At the r²SCAN, harmonic level, Hf2TaSi2 (space group P4/mbm) (element: Hf) shows a single-axis r.m.s. atomic displacement √⟨u²⟩ of Hf at T = 298 K (r2SCAN meta-GGA) of 0.056 Å.